DFT results

Crystal & Space group & Functional & Result \\
\hline
Li$_{3}$ScCd$_{4}$ & P4/mmm & r2SCAN & magnetisation 0.032 T; spin polarisation at Fermi level 15 % \\
Co$_{2}$Pt & Immm & r2SCAN & mean Bader basin volume (Co) 10.3 Å³; mean Bader basin volume (Pt) 16.9 Å³ \\
AgPdTi$_{2}$F$_{11}$ & C2/m & r2SCAN & electrons per atom (filled shells, F 2p) 5.5; band centre from the valence band top (filled shells, F 2p) -4.65 eV \\
Fr$_{2}$GaCl$_{5}$ & I4mm & r2SCAN+rVV10 & electrons per atom (filled shells, Ga 4s) 0.9; band centre from the valence band top (filled shells, Ga 4s) -7.11 eV; electrons per atom (filled shells, Ga 4p) 1.5; electrons per atom (filled shells, Cl 3p) 5.5; band centre from the valence band top (filled shells, Cl 3p) -1.26 eV \\
Cs$_{2}$K$_{3}$TlCl$_{6}$ & C2/m & r2SCAN+rVV10 & formation energy -2.1 eV per atom \\
CsCl-type YAu & - & r2SCAN & mean Bader basin volume (Y) 15.6 Å³; mean Bader basin volume (Au) 30.5 Å³ \\
Y$_{2}$HfAl$_{9}$ & P4/mmm & r2SCAN & plasma frequency 5.03 eV; rms Fermi velocity 8.65 ×10⁵ m/s; resistivity times mean free path 18.9 ×10⁻¹⁶ Ω m²; lowest plasma frequency 4.81 eV; highest plasma frequency 5.14 eV; resistivity times mean free path along best axis 17.5 ×10⁻¹⁶ Ω m² \\
GdZnPO & R$\bar{3}$m & r2SCAN & shear modulus 60.3 GPa; Young's modulus 152 GPa; Poisson ratio 0.26; density 6.65 g/cm³; hydrostatic bulk modulus 106 GPa; universal anisotropy index 0.07 \\